According to r²SCAN, a Ga atom (bonded to 4 O; 3.84 Å from the defect) at interstitial H (charge +1; as a hydroxyl; nearest metals Ga at 2.4 Å, Zn at 2.5 Å, In at 2.7 Å, Ga at 2.8 Å and In at 3.1 Å) in am-InGaZnO4 (remark: such values missed their lab check; a learned potential made the glass) has a ⁷¹Ga C_Q of -16.5 MHz and an asymmetry η_Q of the quadrupole coupling tensor of 0.59.